HSE06@PBE run on (010) GeSiN2O surface [Cc], d_slab = 11.4 Å finished: computed direct gap Eg,dir = 3.758 eV
DFT-PBEsol run on PdSeS [Pca2_1] finished: a-axis length = 5.719 Å, unit cell dimension b = 5.625 Å, cell length c = 7.402 Å, mass per unit volume = 6.066 g cm⁻³, average nearest-neighbor distance ⟨dNN⟩ = 2.278 Å, minimum interatomic distance = 2.252 Å